Simulation summary

Task: estimate the DFT-LDA result for a (001)-oriented surface of ScNbGe (P4/nmm) (7.4 Å slab) (remark: doubtful: it includes the strain energy of another functional's geometry).
Answer: E_surf 1.3 J m⁻²

Task: estimate the DFT (PBEsol) result for the (010) surface of ZnAl3 (C2/m) (4.2 Å film).
Answer: mean density of states in a window of roughly ±0.2 eV centred on EF 0.424 states/eV per atom

Q: What does DFT (PBEsol) give for TaNb3W8 (Cm)?
A: The mean density of states in a window of roughly ±0.4 eV centred on EF is 0.453 states/eV per atom, the Voigt–Reuss–Hill shear modulus is 121.9 GPa, the VRH Young's modulus is 318.7 GPa, the highest Γ-point phonon frequency of the simulation cell is 263.1 1/cm, the ΔH_mix relative to TaW2 (Cmcm) and NbW2 (Cmcm) is 0.314 meV atom⁻¹ and the Voigt-Reuss-Hill Poisson ratio ν_VRH is 0.308.

Task: estimate the HISS result for a (001)-oriented surface of LaAl3O6 (C2/c) (10.9 Å slab).
Answer: electron affinity (EA) 1.7 eV